DFT results

At the r²SCAN+D3(BJ)-ATM level, Au substituting for Pd in Cs2PdSb2 (space group C2/c) (1 in 6) shows a net spin moment of the cell of 0.917 μB and a largest spin moment on one atom of 0.064 μB. According to LDA, Fe replacing Cu in AuCoCuSn₃ (space group #164) (1/6 substitution) (remark: doubtful) has a spin polarisation near the Fermi level of -6.48 % and a net spin moment of the cell of 2.045 μB.